Computed values

r2SCAN-D4//rev-vdW-DF2 run on solid FePb2(hfac)6, molecular crystal, space group P-1, 1 formula unit per primitive cell, one ordered component of a disordered crystal (remark: the same calculation in rev-vdW-DF2 missed its lab check on differences between like compounds; melting and decomposition are ignored; this method overstates metal-organics' vapor pressures, on average over tenfold; a very soft mode may overstate the entropy and pressure) finished: log10 VP (Pa, 25 °C) = -11.9, log10 VP (Pa, 175 °C) = -0.2, log10 VP (Pa, 225 °C) = 2.1, log10 VP (Pa, 275 °C) = 3.9, sublimation point at 1 Torr = 499 K
r2SCAN-D4//rev-vdW-DF2 run on solid Cr(C10H14O)(CO)3 (C10H14O has SMILES CCOCCc1ccccc1), crystalline molecular solid, P21/c symmetry, primitive-cell Z = 4 (remark: the same calculation in rev-vdW-DF2 missed its lab check on differences between like compounds; melting and decomposition are ignored; this method overstates metal-organics' vapor pressures, on average over tenfold) finished: log10 VP (Pa, 25 °C) = -3.0, log10 VP (Pa, 100 °C) = 1.0, log10 VP (Pa, 150 °C) = 2.9, log10 VP (Pa, 200 °C) = 4.4, sublimation point at 1 Torr = 401 K
r2SCAN-D4//rev-vdW-DF2 run on solid Fe(C7H5Cl2)(C5H5) (C7H5Cl2 has SMILES ClC(Cl)=C[c-]1cccc1), crystalline molecular solid, P21/c symmetry, primitive-cell Z = 4 (remark: the same calculation in rev-vdW-DF2 missed its lab check on differences between like compounds; melting and decomposition are ignored; this method overstates metal-organics' vapor pressures, on average over tenfold) finished: log10 VP (Pa, 25 °C) = 0.8, log10 VP (Pa, 50 °C) = 2.0, log10 VP (Pa, 100 °C) = 4.0, log10 VP (Pa, 150 °C) = 5.4, sublimation point at 1 Torr = 326 K
PBE0-D4//rev-vdW-DF2 run on solid Ag4(C10H17N2)4 (C10H17N2 has SMILES CC1(C)CC2CC(C)(C)[N-]C2=N1), molecular crystal, space group Fddd, 2 formula units per primitive cell, an ordered model of a disordered crystal (remark: the same calculation in rev-vdW-DF2 missed its lab check on differences between like compounds; melting and decomposition are ignored; this method overstates metal-organics' vapor pressures, on average over tenfold) finished: log10 VP (Pa, 25 °C) = -11.7, log10 VP (Pa, 275 °C) = 3.1, log10 VP (Pa, 325 °C) = 4.6, log10 VP (Pa, 375 °C) = 5.8, sublimation point at 1 Torr = 519 K
PBE0-D4//rev-vdW-DF2 run on solid In2(C4H7O3)2(Me)4 (C4H7O3 has SMILES COC(=O)C(C)[O-]), molecular crystal, space group P21 (remark: the same calculation in rev-vdW-DF2 missed its lab check on differences between like compounds; melting and decomposition are ignored; this method overstates metal-organics' vapor pressures, on average over tenfold) finished: log10 VP (Pa, 25 °C) = -0.6, log10 VP (Pa, 50 °C) = 1.0, log10 VP (Pa, 100 °C) = 3.6, log10 VP (Pa, 150 °C) = 5.5, sublimation point at 1 Torr = 343 K
PBE0-D4//rev-vdW-DF2 run on solid Fe(C6H8P)(C5H5) (C6H8P has SMILES PCc1cc[cH-]c1), crystalline molecular solid, P21/c symmetry, primitive-cell Z = 4 (remark: the same calculation in rev-vdW-DF2 missed its lab check on differences between like compounds; melting and decomposition are ignored; this method overstates metal-organics' vapor pressures, on average over tenfold) finished: log10 VP (Pa, 25 °C) = 0.9, log10 VP (Pa, 75 °C) = 3.0, log10 VP (Pa, 125 °C) = 4.5, sublimation point at 1 Torr = 326 K
r2SCAN+rVV10//rev-vdW-DF2 run on solid Fe2(C4H8Se2)(CO)6 (C4H8Se2 has SMILES CC(C[Se-])C[Se-]), molecular crystal in the Pnma structure, primitive cell containing 4 formula units (remark: the same calculation in rev-vdW-DF2 missed its lab check on differences between like compounds; melting and decomposition are ignored) finished: log10 VP (Pa, 25 °C) = -2.7, log10 VP (Pa, 50 °C) = -1.2, log10 VP (Pa, 100 °C) = 1.2, log10 VP (Pa, 150 °C) = 3.0, sublimation point at 1 Torr = 397 K
rev-vdW-DF2 run on solid In2(C7H10F6NO2)2(Me)4 (C7H10F6NO2 has SMILES COCCNCC([O-])(C(F)(F)F)C(F)(F)F), molecular crystal, space group P21/c, 2 formula units per primitive cell (remark: this method missed its lab check on differences between like compounds; melting and decomposition are ignored; this method overstates metal-organics' vapor pressures, on average over tenfold; this functional's sublimation energies depend on the pseudopotentials) finished: log10 VP (Pa, 100 °C) = -0.1
PBE0-D4//rev-vdW-DF2 run on solid In3(C2H6Sb)3(Me)6 (C2H6Sb has SMILES [CH3][Sb-][CH3]), crystalline molecular solid, P21/c symmetry, primitive-cell Z = 4 (remark: the same calculation in rev-vdW-DF2 missed its lab check on differences between like compounds; melting and decomposition are ignored; this method overstates metal-organics' vapor pressures, on average over tenfold; a very soft mode may overstate the entropy and pressure) finished: log10 VP (Pa, 50 °C) = -0.2
r2SCAN-D4//rev-vdW-DF2 run on solid Re(C5H4NO)(CO)4 (C5H4NO has SMILES [O-]C=C1C=CC=N1), molecular crystal, space group P21/c, 4 formula units per primitive cell (remark: the same calculation in rev-vdW-DF2 missed its lab check on differences between like compounds; melting and decomposition are ignored; this method overstates metal-organics' vapor pressures, on average over tenfold; a free molecule wasn't fully relaxed) finished: log10 VP (Pa, 0 °C) = -0.4, log10 VP (Pa, 25 °C) = 1.0, log10 VP (Pa, 50 °C) = 2.2, log10 VP (Pa, 100 °C) = 4.0, sublimation point at 1 Torr = 323 K
r2SCAN-D4//rev-vdW-DF2 run on solid C6H12BNO3 (SMILES C1C[N+]23CCO[B-]2(O1)OCC3), molecular crystal, space group Pca21, 4 formula units per primitive cell (remark: the same calculation in rev-vdW-DF2 missed its lab check on differences between like compounds; melting and decomposition are ignored; the molecule's bonding changes as it leaves the crystal) finished: log10 VP (Pa, 25 °C) = -4.1, log10 VP (Pa, 150 °C) = 1.6, log10 VP (Pa, 200 °C) = 3.0, log10 VP (Pa, 250 °C) = 4.2, sublimation point at 1 Torr = 440 K
rev-vdW-DF2 run on solid Hf2(C6H15NSi)2(NMe2)4 (C6H15NSi has SMILES CC[Si]([N-2])(CC)CC), molecular crystal, space group P21/c, 2 formula units per primitive cell, hypothetical packing copied from the Ti analogue (remark: this method missed its lab check on differences between like compounds; melting and decomposition are ignored; this method overstates metal-organics' vapor pressures, on average over tenfold; this functional's sublimation energies depend on the pseudopotentials) finished: log10 VP (Pa, 25 °C) = -6.5, log10 VP (Pa, 125 °C) = 0.2, log10 VP (Pa, 175 °C) = 2.4, log10 VP (Pa, 225 °C) = 4.2, sublimation point at 1 Torr = 441 K
PBE0-D4//rev-vdW-DF2 run on solid-phase V(acac)3 (acac = acetylacetonate), molecular crystal, space group P21/c (remark: the same calculation in rev-vdW-DF2 missed its lab check on differences between like compounds; melting and decomposition are ignored; this method overstates metal-organics' vapor pressures, on average over tenfold; the crystal's vibrations may need more k-points) finished: log10 VP (Pa, 25 °C) = -2.1, log10 VP (Pa, 100 °C) = 2.1, log10 VP (Pa, 150 °C) = 4.1, log10 VP (Pa, 200 °C) = 5.7, sublimation point at 1 Torr = 373 K
rev-vdW-DF2 run on solid Y(hfac)3(C4H6N2)2 (C4H6N2 has SMILES Cn1ccnc1), hypothetical molecular crystal built by substitution in the Dy analogue's structure, C2/c, 2 f.u. in the primitive cell, crystallographic disorder replaced by an ordered arrangement (remark: this method missed its lab check on differences between like compounds; melting and decomposition are ignored; this method overstates metal-organics' vapor pressures, on average over tenfold; a very soft mode may overstate the entropy and pressure; this functional's sublimation energies depend on the pseudopotentials) finished: log10 VP (Pa, 25 °C) = -4.6, log10 VP (Pa, 75 °C) = -0.6, log10 VP (Pa, 125 °C) = 2.3, log10 VP (Pa, 175 °C) = 4.6, sublimation point at 1 Torr = 394 K
r2SCAN-D4//rev-vdW-DF2 run on solid Fe(C14H15)(C5Me5) (C14H15 has SMILES Cc1c2c(c(C)[c-]3cccc13)CCC2), molecular crystal, space group P-1, 2 formula units per primitive cell (remark: the same calculation in rev-vdW-DF2 missed its lab check on differences between like compounds; melting and decomposition are ignored; this method overstates metal-organics' vapor pressures, on average over tenfold) finished: log10 VP (Pa, 25 °C) = -2.9, log10 VP (Pa, 125 °C) = 2.2, log10 VP (Pa, 175 °C) = 3.9, log10 VP (Pa, 225 °C) = 5.2, sublimation point at 1 Torr = 396 K
r2SCAN-D4//rev-vdW-DF2 run on solid Ga2(C2H6NO)2(Et)4 (C2H6NO has SMILES NCC[O-]), molecular solid, P21/c, 2 f.u. per primitive cell, assumed isostructural with the aluminum analogue (remark: the same calculation in rev-vdW-DF2 missed its lab check on differences between like compounds; melting and decomposition are ignored; this method overstates metal-organics' vapor pressures, on average over tenfold; the molecule's bonding changes as it leaves the crystal) finished: log10 VP (Pa, 25 °C) = -2.4, log10 VP (Pa, 50 °C) = -0.8, log10 VP (Pa, 100 °C) = 1.8, log10 VP (Pa, 150 °C) = 3.7, sublimation point at 1 Torr = 382 K